Simulation summary

Compound, Symmetry, Functional, Result
In4BNSb4, "R3m, No. 160", PET-OMat-S (machine-learned potential), c44 16.98 GPa; Poisson's ratio from the Hill-averaged bulk and shear moduli 0.346; empirical Vickers hardness estimate 2.246 GPa; polycrystalline longitudinal sound velocity 3.320 km/s; polycrystalline shear wave velocity 1.612 km/s; θD^el 177.2 K
Ti3Co4Ag, "P3m1, No. 156", LDA, magnetic moment 0.57 Bohr magnetons per atom